First-principles data

YNbO4 [Cmmm], at 5 GPa
functional: DFT-LDA
hole effective mass m_h* harmonically averaged over directions: 2.204 m_0

hexagonal ZnHgS2 [No. 186]
functional: PBE+D3(BJ)
hole effective mass m_h* harmonically averaged over directions: 0.227 m_0

HfZrGe2O8 [P2], +3.38% shear strain between [010] and [001]
functional: mBJ
hole effective mass m_h* harmonically averaged over directions: 2.019 m_0

montroydite (HgO)
functional: r²SCAN
hole effective mass m_h* harmonically averaged over directions: 1.282 m_0